DFT results

According to DD-r2SCANH, Ca2 O17 P6 in P2$_{1}$ has an excess of the least direct gap over the band gap by DD-r2SCANH of 0.03 eV.